DFT results

## La<sub>2</sub>PbGe<sub>2</sub> [No. 127]
r2SCAN meta-GGA results
mean density of states in a window of roughly ±0.4 eV centred on E<sub>F</sub>: 0.424 states/eV per atom

## Ca<sub>2</sub>Pt<sub>3</sub>AlSi<sub>4</sub> [No. 21]
DFT-LDA results
mean density of states in a window of roughly ±0.4 eV centred on E<sub>F</sub>: 0.359 states/eV per atom